Calculated properties

Crystal & Space group & System & Theory & Remark & Result \\
\hline
Si-doped BAs (F-43m, 6.25% of B sites substituted, 2.3×10²¹ cm⁻³) & - & periodic array of neutral dopants, at the undoped r2SCAN lattice, no spin-orbit coupling & HSE06 on r2SCAN geometries & not checked against measurements & VBM energy of the doped crystal relative to the pristine VBM, after alignment at the host cores -0.085 eV; unfolded spectral weight of the valence band maximum 99 %; Si-projected weight of the valence-band edge 2.5 %; doping-induced conduction band edge shift (aligned at the host cores) -0.252 eV; remaining spectral weight at the bottom of the conduction band 98 %; fraction of the conduction band edge state on silicon 6.6 % \\
MgZnSe2 & P-4m2 & Ge on Zn's site, an ordered alloy & DD-RSH-CAM & - & distance between Ge and its nearest neighbor Se in the +2 charge state 2.36 Å; Ge off-site displacement, q = +2 0.01 Å; distance between Ge and its nearest neighbor Se in the +1 charge state 2.50 Å; Ge off-site displacement, q = +1 0.00 Å; distance between Ge and its nearest neighbor Se in the 0 charge state 2.66 Å; Ge off-site displacement, q = 0 0.02 Å \\
bare Al(111) surface & - & W atom (in F5W; bonded to 5 F, and to Al of the surface) of the adsorbed product of the step WF6 → WF5* + F*, coverage 0.91 per nm² & PBEsol ΔSCF on r2SCAN+rVV10 geometries & not checked against measurements; the product may have lower forms; less sure for a transition metal in a compound & W 4f7/2 BE shift from W with 6 bonded F neighbors in WF$_6$ vapor (WF of the adsorbate-free surface added) -8.37 eV \\
subsurface hydrogen occupying an interstitial position in Pd(111) & - & the most weakly bound atom of an adsorbed layer of 15.1 H atoms/nm² (9 per cell), with the others left on the surface, most stable site 2.15 to 4.3 Å deep & rev-vdW-DF2 & this method missed its lab check on pure metals & E − E(H on surface) 0.39 eV \\
HNMe2 adsorbed on Ge(111), with one H on each top Ge atom & - & coverage 0.80 per nm², intact & r2SCAN+rVV10 & - & sum of the net atomic Bader charges over the adsorbate 0.00 e; adsorption-induced vacuum level shift -0.28 eV \\
amorphous In-Ga oxide (In:Ga = 3:1) & - & O atom (bonded to 2 In and 1 Ga; to 3 In and 1 Ga without the defect; 3.21 Å from the defect) at an O vacancy (charge +2; the missing O was bonded to 4 In; nearest metals In at 2.2 Å, In at 2.4 Å, In at 2.7 Å, In at 2.7 Å and In at 3.3 Å) & LAK on r2SCAN geometries & such values missed their lab check; a learned potential made the glass; includes a lasting rearrangement of the glass & C_Q (e²qQ/h) of ¹⁷O -4.07 MHz \\
splitting of surface-bound Si$_2$H$_6$ into adsorbed SiH$_3$SiH$_2$ and one hydrogen adatom on the silicon-terminated (112) face of tetragonal MoSi$_2$ precovered with 6.5 bromine atoms per square nanometer & - & 1.24 nm² cell & rev-vdW-DF2 & this method missed its lab check on clean surfaces' barriers; the layer has a lower arrangement that the search missed; the surface itself rearranges & apparent activation energy relative to the gas-phase reactant 0.56 eV \\
Be/Zr co-doped zinc-blende AlN (4.17% Be and 4.17% Zr, as fractions of cation sites) & - & stress-free, one quasi-random Al44Be2Zr2N48 cell & r2SCAN+rVV10 & - & mean Bader charge on Al atoms 2.49 e; mean Bader charge on Zr atoms 2.27 e; mean Bader charge on Be atoms 1.73 e; mean Bader charge on N atoms -2.45 e \\
hexagonal germania & - & Mg-on-Ge substitution, net spin 0 μB at charge 0 and 1 μB at charge -1, in a metastable form at charge -1 & DD-r2SCAN & it has rearranged away from the named sites; one vibration describes it poorly; from an extrapolated curve; such barriers missed their lab check, and real ones can be far lower & classical electron-capture energy barrier from the crossing of the configuration-coordinate curves, initial charge 0 0.30 eV; activation barrier for capture of an electron at charge 0, Marcus model 0.21 eV; activation barrier for capture of a hole at charge -1, Marcus model 1.56 eV \\
the gas-phase abstraction ScCl3 + GeH3 → ScCl2 + GeH3Cl & - & - & PW6B95-D3(BJ)//ωB97X-D3(BJ) & the same calculation in ωB97M-V missed its lab check on transition metals' reaction enthalpies & reaction enthalpy ΔH$_r$ (298 K) 87.2 kJ mol⁻¹ \\
gas-phase proton-transfer reaction SiH$_3$OCH$_3$ + H$_2$ → SiH$_4$ + CH$_3$OH & - & - & transition-state theory with Eckart tunneling on ωB97M-V//ωB97X-D3(BJ) & this method missed its lab check on rates & log10 of the fraction of collisions leading to reaction at 100 °C (high-pressure limit) -32.6; log10 of the fraction of collisions leading to reaction at 200 °C (high-pressure limit) -26.5; log10 of the fraction of collisions leading to reaction at 300 °C (high-pressure limit) -22.5; log10 of the fraction of collisions leading to reaction at 400 °C (high-pressure limit) -19.6 \\
tetragonal STO & - & Zn-on-Ti substitution, charge -1, spin 1/2, about C1 symmetry, nucleus: Zn with 6 O at 2.04 to 2.15 Å, part of the defect, 2.15 Å from the atom with the most spin & DD-PBE0 on HSE06 geometries & this charge is never the stable one; some of the distortion may be the host's own & zinc-67 nuclear quadrupole coupling constant (NQCC) 13.2 MHz; N↑ − N↓ in the atom's Voronoi cell 0.021 electrons \\
a-InGaO (In:Ga = 1:1) & - & Ga atom (bonded to 4 O; 3.54 Å from the defect) at an O vacancy (charge +2; the missing O was bonded to 2 In and 2 Ga; nearest metals Ga at 2.0 Å, Ga at 2.1 Å, In at 2.4 Å, In at 2.5 Å and Ga at 3.2 Å) & r²SCAN & not checked against measurements; a learned potential made the glass; without the cell's charged background, about 0.2 eV higher per unit of positive charge; with the core hole its sign may differ & initial-state contribution to the Ga 1s binding energy shift from the average over Ga atoms in the defect-free film -0.03 eV; initial-state Ga 1s core-level shift (CLS) from the same atom's binding energy in the pristine structure 0.10 eV \\
surface reaction RuCl2(CO)3(ad) → RuCl2(CO)2(ad) + CO(ad) on Al-terminated RuAl(100) after deposition of 14.9 Al atoms/nm² & - & simulation cell of 1.07 nm² in the surface plane & harmonic transition-state theory on optB88-vdW//rev-vdW-DF2 & the same calculation in rev-vdW-DF2 missed its lab check on clean surfaces' barriers; it may split as it lands; the layer is metastable; only an estimate, as no saddle converged; may be too fast, as any rise to the separated fragments isn't counted; further bonds break past the saddle & base-10 logarithm of the forward reaction rate constant in s⁻¹ at 200 °C 4.9; base-10 logarithm of the forward reaction rate constant in s⁻¹ at 300 °C 6.3; base-10 logarithm of the forward reaction rate constant in s⁻¹ at 400 °C 7.3 \\
α-cristobalite SiO$_2$(101) surface with 4.9 single silanol groups per nm² & - & band of the O-H stretch of weakly hydrogen-bonded OH bonded to Si (2 modes per cell) at the reacting site after the step Al-O-H* + HfCl4 → Al-O-HfCl3* + HCl (earlier: AlMe3 monomer binds at O-H and loses Me as CH4, then H2O replaces the grafted group's Me with OH, releasing CH4 (twice)), 1.6 nm² cell & GGA-PBEsol & not checked against measurements; the product may have lower forms; rough, from few k-points & per-cell infrared absorption intensity summed over x and y in the surface plane 750 km/mol \\
a-GaZnO (Ga:Zn = 5:1) & - & O atom (bonded to 3 Ga at 1.78 to 2.09 Å), defect-free, quenched sample 7 & r2SCAN with semicore states & such values missed their lab check; a learned potential made the glass & C_Q (e²qQ/h) of ¹⁷O 5.30 MHz \\
SnO$_2$(110) (rutile, fluorinated, F coverage 9.3 nm⁻²) & - & reaction Sn* + 4 F* + CH3CN(g) → Sn vacancy + SnF4(CH3CN)(g) at a top Sn atom (originally bonded to 5 O and 1 F), 1.29 nm² cell & rev-vdW-DF2//r2SCAN+rVV10 & not checked against measurements; sensitive to the slab's thickness & overall reaction energy per atom removed 3.97 eV \\
near-interface O interstitial in the o-Hf$_{0.5}$Zr$_{0.5}$O$_2$(100)/a-SiO$_2$ stack & - & 0.8 Å into the amorphous SiO2 from interface 2, bonded to 1 O + 1 Si at charge +2, bonded to 1 Hf + 2 Si at charge -2 & HSE & one site in one model; its rebonding leaves an atom further out short of a bond & net spin moment of the cell at charge +2 0.00 μ_B; d$_{min}$ of the O atom (bond to O, q = +2) 1.395 Å; IAO charge on the oxygen atom (q = +2) -0.45 e \\
ordered Hf$_{0.5}$Zr$_{0.5}$O$_2$ & Pc & defect pair of a La-on-Zr substitution and a Sr-on-Hf substitution, polar orthorhombic phase, Hf and Zr in alternate (001) planes, charge 0, spin 1/2, about C1 symmetry, nucleus: Hf with 7 O at 2.06 to 2.23 Å, 3.19 Å from the atom with the most spin & DD-PBE0 on HSE06 geometries & the defect's images may have set the spin's place; the isotropic part lacks core polarization & ¹⁷⁷Hf isotropic hyperfine parameter a$_{iso}$ -9.40 MHz; ¹⁷⁷Hf anisotropic hyperfine parameter b (A∥ = a + 2b) -0.40 MHz \\
ordered ZnSe$_{0.25}$S$_{0.75}$ & P-43m & Co-on-Zn substitution, an ordered alloy & HSE & this method missed its lab check & highest thermodynamically stable charge state 0.00 e; minimum stable charge q$_{min}$ -1 e \\
MgF$_2$ (magnesium fluoride) & P4$_2$/mnm & rutile-type structure, in shear on (110) along [001], other stresses relaxed & r²SCAN & - & E$_{strain}$ at shear strain γ = 1.4% 0.4 meV atom⁻¹; E$_{strain}$ at shear strain γ = 3.5% 2.4 meV atom⁻¹; E$_{strain}$ at shear strain γ = 7% 9.6 meV atom⁻¹; E$_{strain}$ at shear strain γ = 10.5% 21.4 meV atom⁻¹; E$_{strain}$ at shear strain γ = 14% 37.7 meV atom⁻¹; E$_{strain}$ at shear strain γ = 17.5% 58.1 meV atom⁻¹ \\
interstitial O atom close to the interface between SiO$_2$ and 4H-SiC(11-20) & - & 7.4 Å into the 4H-SiC from interface 2, bonded to 1 C + 2 Si at charge +2, bonded to 4 Si at charge -2 & r²SCAN & one site in one model; one charge is only metastable; the same calculation in HSE06 missed its lab check & thermodynamic transition level ε(+1/0) relative to the 4H-SiC valence band maximum -0.03 eV; thermodynamic transition level ε(0/-1) relative to the 4H-SiC valence band maximum 3.02 eV \\
N vacancy near the interface of Si$_3$N$_4$ deposited on the polar faces of Al$_{0.25}$Ga$_{0.75}$N & - & 3.9 Å into the Al0.25Ga0.75N from interface 1, the metal face, (0001), of Al0.25Ga0.75N against Si3N4, at a site bonded to 4 Ga & HSE & one site in one model; a metastable level; this method missed its lab check & ε$_{vert}$(+3→+2) − E$_{VBM}$(Al$_{0.25}$Ga$_{0.75}$N) 1.68 eV; E$_{rel}$ (q: +3 → +2, after the vertical transition) 0.99 eV; mass-weighted distortion ΔQ (+3/+2) 4.1 amu^½ Å \\
o-hafnia & Pca2$_1$ & defect pair of a C-on-O substitution and a Sc-on-Hf substitution, in its lowest form at each charge & HSE & the supercell may bias an open shell's anisotropy; not checked against measurements & thermodynamic transition level ε(+2/-1) relative to the valence band maximum at a hydrostatic volumetric strain of -1.5% 3.349 eV; thermodynamic transition level ε(+2/-1) relative to the valence band maximum at a hydrostatic volumetric strain of +1.5% 3.321 eV; ε(+2/-1) − E$_{VBM}$ at -2% biaxial (001) strain 3.282 eV; ε(+2/-1) − E$_{VBM}$ at +2% biaxial (001) strain 3.360 eV; ε(+2/-1) − E$_{VBM}$ under [100] uniaxial stress at -1% strain 3.298 eV; ε(+2/-1) − E$_{VBM}$ under [100] uniaxial stress at +1% strain 3.364 eV \\
diamond cubic Si & Fd-3m & interstitial Ca, charge 0, spin 1, about C3v symmetry, nucleus: Si with 4 Si at 2.34 to 2.36 Å, 4.56 Å from the atom with the most spin, mean of 6 alike & r2SCAN on HSE06 geometries & probably depends on the cell's size & N↑ − N↓ in the atom's Voronoi cell 0.012 electrons \\
h-boron nitride & - & defect pair of antisite N on the B sublattice and a H interstitial, at the measured lattice, charge 0, spin 1/2, about Cs symmetry, nucleus: N with 1 H at 1.00 Å and 2 B at 1.42 Å, 2.41 Å from the atom with the most spin & PBEsol on HSE06 geometries & - & ¹⁴N Fermi contact hyperfine constant 1.19 MHz; nitrogen-14 anisotropic hyperfine parameter (A∥ − a)/2 1.72 MHz; N↑ − N↓ in the atom's Voronoi cell 0.025 electrons \\
a-InGaO (In:Ga = 1:2) & - & O atom (neighbours Ga at 1.84 Å (which has 4 O), Ga at 1.89 Å (5 O), Ga at 2.11 Å (5 O)), defect-free, quenched sample 7, 1 eV broadening, energy scale calibrated to ZnO's measured peak & LAK with a full core hole on r2SCAN geometries & not checked against measurements; a learned potential made the glass & O K-edge XAS peak cross-section (1st of 3 peaks) 1.12 Mb; O K-edge XAS intensity at the top of peak 2 of 3 (as a cross section) 0.96 Mb; absolute height of the 3rd of 3 oxygen K-edge absorption peaks 0.36 Mb \\
a-GaZnO (Ga:Zn = 2:1) & - & Zn atom (neighbours O at 1.89, 1.91 and 1.92 Å; nearest metal Zn at 3.05 Å; 2.2 Å from the defect) at an O vacancy (charge +2; the missing O was bonded to 2 Ga and 1 Zn; nearest metals Zn at 2.2 Å, Ga at 2.7 Å, Ga at 3.3 Å, Ga at 3.5 Å and Zn at 3.5 Å) & LAK on r2SCAN geometries & such values missed their lab check; a learned potential made the glass & nuclear quadrupole coupling constant C_Q of ⁶⁷Zn 48.4 MHz; quadrupolar asymmetry 0.14 \\
amorphous oxide with a metal composition of In:Ga:Zn = 2:1:3 & - & Ga atom (bonded to 5 O; 3.07 Å from the defect) at interstitial H (charge +1; as a hydroxyl; nearest metals Zn at 2.6 Å, Ga at 2.8 Å, In at 2.8 Å, In at 2.8 Å and Ga at 2.9 Å) & LAK on r2SCAN geometries & such values missed their lab check; a learned potential made the glass; includes a lasting rearrangement of the glass & ⁷¹Ga QCC (C_Q) -4.2 MHz \\
Au(111) under 3% biaxial tensile strain & - & - & r2SCAN+rVV10 & - & mean d-band energy of surface-layer Au relative to the Fermi energy -3.59 eV \\
wurtzite Al$_{0.67}$Sc$_{0.33}$N(0001) thin-film capacitor with its top and bottom Pt(111) electrodes shorted together & - & 8 cation planes thick, ordered alloy with zigzag chains of the rarer cation, fcc Pt strained to fit the film, single domain, with In in place of all the outermost cations at its top interface & PBEsol on r2SCAN+rVV10 geometries & not checked against measurements; a band edge is near the Fermi level in r2SCAN+rVV10, so carriers may spill into the film; an interface reacted; such voltages were far off in lab checks, mostly with the wrong sign & built-in voltage V$_{bi}$ (top minus bottom electron barrier, D = 0) 0.77 V \\
[Ce(H$_2$O)$_8$]³⁺ + C$_2$H$_3$O$_3$⁻ ⇌ [Ce(C$_2$H$_3$O$_3$)(H$_2$O)$_7$]²⁺ + H$_2$O in water & - & ligand, in any protonation state: glycolate & PBE0-D3(BJ)/SMD//B3LYP-D4 with 12 explicit outer waters & the same calculation in ωB97M-V/SMD missed its lab check; the method's mean absolute error on like measurements is 3.3 log units & log₁₀ K$_{bind}$ (25 °C) 3.1 \\